DFT results

Calculations on EuSrTe$_2$ in R-3m, no. 166 with r2SCAN+rVV10 yield a plasma frequency of 0.42 eV, a rms Fermi velocity of 1.95 ×10⁵ m/s, a resistivity times mean free path of 784 ×10⁻¹⁶ Ω m², a lowest plasma frequency of 0.40 eV, a highest plasma frequency of 0.43 eV and a resistivity times mean free path along best axis of 742 ×10⁻¹⁶ Ω m².
Calculations on Ta$_2$SrRaO$_7$ in Immm, no. 71 with r²SCAN yield a formation energy of -3.30 eV per atom.